Computed values

- NH3 adsorbed on Al-terminated NiAl(100): rev-vdW-DF2 (remark: this method missed its lab check) adsorption energy E_ads (negative = bound) -1.30 eV
- a Ge dangling bond (backed by three O) with added O near the interface of GeO2 on Ge(001), 3.6 Å into the amorphous GeO2 from interface 2: HSE06 (remark: one site in one model; the passivant also bonds to other atoms; its rebonding leaves an atom further out short of a bond) integrated spin density in charge state 0 1 μB, shortest interatomic distance from the O atom to a bonded neighbour, Ge, charge state 0 1.750 Å, atomic charge of O in the intrinsic atomic orbital basis, charge state 0 -0.84 e, maximum Hirshfeld spin moment on a single atom (Ge), charge state 0 0.46 μB
- wurtzite GaN (P63mc), Al on Ga's site next to Si on Ga's site, charge +1, Cs symmetry, local vibrational mode: the 7th highest of 9 found about its light atoms, in a phonon gap: r²SCAN (remark: its lab check passed, but had no case like this; further local modes may be missing) harmonic vibrational wavenumber 396 1/cm, wavenumber ν̃ in the harmonic approximation (Si-30 replacing Si-28 on the defect's Si site) 392 1/cm
- amorphous SrTiO3, reaction Ti-O + H2 → Ti-H + H-O of one molecule with one Ti-O bond, at one 1.74 Å bond picked as typical, with the attacked Ti bonded to 5 O, and the leaving O to 1 Ti and 3 Sr at angles of 111°, 127° and 142° to the bond: rev-vdW-DF2 on r²SCAN+rVV10 geometries (remark: barely checked against measurements; a learned potential made the glass; other bonds change too; probably about 0.2 eV too low, to judge by coupled cluster on molecules; the search is unsure in glasses with a metal; reducing the cations instead may be far more favourable; the attacked bond doesn't fully break) barrier height ΔE‡ relative to the infinitely separated molecule and glass 1.68 eV
- GaAlSb2 (gallium aluminum antimonide) (P-4m2), Ir-on-Ga substitution, ordered alloy: r²SCAN+rVV10 (remark: this charge state isn't settled) QTAIM charge of the Ir atom with the defect in the 0 charge state -0.70 e, QTAIM charge of the Ir atom with the defect in the -1 charge state -0.74 e
- monoclinic zirconium(IV) oxide (P21/c), C in an interstitial position, spin-polarized, total moment 1 μB at charge state -3 and 0 μB at charge state -4, not the lowest-energy structure but a metastable one at charge state -3: HISS (remark: one charge is never the lowest (negative U); the same atoms are lower as another defect; the host also self-traps holes; such values missed their lab check) Eem for hole capture at q = -4 (vertical, if radiative) 2.78 eV, E_opt (vertical), hole photoionization to the valence band from charge -3 5.60 eV
- breakup of surface-bound Rh(CH2CHCH2)3 into adsorbed Rh(CH2CHCH2)2 and CH2CHCH2 fragments on the (211) face of rhodium already carrying 7.3 CO per square nanometer, simulation cell of 1.78 nm² in the surface plane: harmonic transition-state theory on RPBE//rev-vdW-DF2 (remark: any barrier to entering the layer is left out; may be too fast, as any rise to the separated fragments isn't counted) log10 of the reactive sticking coefficient at 300 °C, neglecting site blocking by the layer -22.7
- the aqueous oxidation of the Ge-Si bond of GeH2(SiH3)-SiH3 (a cluster model of SiGe) by H2O2, 4 further explicit waters, etchant at 1 mol/L, multistep oxidation: r²SCAN-D4/SMD//B3LYP-D4 (remark: this method missed its lab check; no saddle was found, so a constrained structure stands in for it) relative Gibbs energy of TS1 (Si-O formation, 25 °C, separated reactants taken as zero) 88.6 kJ/mol
- polar orthorhombic (Pca21) HfO2 with La on 12.5% of the cation sites and Mo on 6.25% of the cation sites, stress-free, one quasi-random Hf26La4Mo2O64 cell: r²SCAN (remark: not checked against measurements) average high-frequency dielectric constant ε∞ 4.85
- amorphous In-Ga oxide (In:Ga = 2:1), O atom (bonded to 4 In; 3.80 Å from the defect) at an O vacancy (charge +2; the missing O was bonded to 2 In and 2 Ga; nearest metals Ga at 2.3 Å, Ga at 2.3 Å, In at 2.4 Å, In at 2.4 Å and In at 3.6 Å): r²SCAN (remark: not checked against measurements; a learned potential made the glass; without the cell's charged background, about 0.2 eV higher per unit of positive charge; with the core hole its sign may differ) ΔEB(O 1s, initial state) with respect to the pristine-film O average -0.41 eV, initial-state O 1s core-level binding energy shift relative to the same atom in the defect-free structure -0.08 eV
- a-InZnO (In:Zn = 1:2), Zn atom (bonded to 4 O; 3.94 Å from the defect) at an O vacancy holding one H (charge +1; as H on metal; the missing O was bonded to 2 In and 2 Zn; nearest metals Zn at 1.9 Å, In at 2.0 Å, Zn at 2.3 Å, In at 2.4 Å and Zn at 3.3 Å): r²SCAN (remark: not checked against measurements; a learned potential made the glass; without the cell's charged background, about 0.2 eV higher per unit of positive charge; with the core hole its sign may differ) ΔEB(Zn 1s, initial state) with respect to the pristine-film Zn average -0.39 eV, initial-state Zn 1s core-level binding energy shift relative to the same atom in the defect-free structure -0.09 eV
- silicon dangling bond with two Si neighbors and one O neighbor, near the interface between Si(001) and HfSiO4, 0.7 Å into the Si from interface 1, the upper (001) face of Si against HfSiO4, total charge +1, reaction: Si-H → bare Si + H in a nearby bond: HISS (remark: one path at one site in one model; the same calculation in HSE06 missed its lab check) ETS (ref. neutral passivated site + h⁺ at the Si VBM) 2.40 eV, ΔEFS vs. neutral passivated site and a hole at the Si valence band maximum 1.50 eV